First-principles data

At the RPBE//rev-vdW-DF2 level, the splitting of surface-bound SiH3CH3 into adsorbed SiH2CH3 and one hydrogen adatom on the silicon-terminated (112) face of tetragonal WSi2 precovered with 18.5 tungsten atoms per square nanometer (A = 1.24 nm²) (remark: not checked against measurements; an adsorbed state may be short-lived; it may split as it lands; the layer is metastable) shows a reaction energy with each species adsorbed separately of -1.08 eV. At the rev-vdW-DF2 level, the reaction SiC(CH3)(NCH3)2* → Me-amd* + Si* on Ni/Si-terminated NiSi(010) (axes b < a < c) (Me-amd: N,N'-dimethylacetamidinate) (remark: not checked against measurements; the surface itself rearranges; a pose that displaces a surface atom is lower) shows a reaction energy with each species adsorbed separately of -1.08 eV. At the rev-vdW-DF2//r²SCAN+rVV10 level, the etch step (*Ge)GeBr3 + Br(g) → *Ge• + GeBr4(g) (Br• breaking the last Ge-Ge back bond; once the site has reacted with 2 HBr) on (2×1)-reconstructed Ge(100) carrying one H on every dimer atom (cell area 1.28 nm²) (remark: not checked against measurements; a structure isn't fully relaxed; without the halogen atom's spin-orbit coupling) shows a ΔE_rxn (separated reactants → separated products) of -1.15 eV. At the RPBE//r²SCAN+rVV10 level, the reaction O-In(acac)2* + H2O → O-In(OH)(acac)* + Hacac (co-reactant's ligand exchange; following O-H* + In(acac)3 → O-In(acac)2* + Hacac; the grafted In is bonded to two O of the surface) on amorphous InGaZnO4 with 6.9 OH per nm² (1.16 nm² cell) (remark: not checked against measurements; one patch of a glass that a learned potential made) shows a reaction energy ΔE, separated reactants → separated products, at the most favorable site found of -0.72 eV. At the r²SCAN on r²SCAN+rVV10 geometries level, the reaction Se-Se + HF → Se-F + H-Se of one molecule with one Se-Se bond in amorphous As2Se3 (at one 2.35 Å bond picked for a low transition state, with the attacked Se bonded to 1 Se and 1 As, and the leaving Se to 1 Se and 1 As at an angle of 92° to the bond) (remark: the same calculation in r2SCAN+rVV10 missed its lab check on reaction energies; a learned potential made the glass; the attacked bond doesn't fully break) shows a ΔEr with respect to the isolated gas molecule and the empty glass host (exothermic if < 0) of 1.24 eV. At the RPBE//rev-vdW-DF2 level, the reaction H2O2* → 2 OH* on Rh(111) precovered with 2.5 Me-amd per nm² (1.57 nm² cell, Me-amd: N,N'-dimethylacetamidinate) (remark: not checked against measurements) shows a reaction energy with each species adsorbed separately of -2.32 eV. According to optB88-vdW//rev-vdW-DF2, the reaction SiH2I2* → SiHI2* + H* on Si-terminated IrSi(011) (axes b < a < c) precovered with 5.1 F per nm² (A = 1.57 nm²) (remark: not checked against measurements; it may split as it lands) has a reaction energy with each species adsorbed separately of -1.45 eV. According to ωB97M-V//r²SCAN+rVV10, the reaction H* + H* → H2(g) (recombinative desorption) at two top atoms that face each other across a trough (Ga-H and N-H) on GaN (10-10) surface, otherwise clean (surface supercell of 1.32 nm²) (remark: not checked against measurements) has a net reaction energy to the desorbed, separated products of 1.52 eV, a reaction energy ΔE before by-product desorption, products adsorbed of 1.34 eV and an energy required to desorb the gaseous product of 0.18 eV.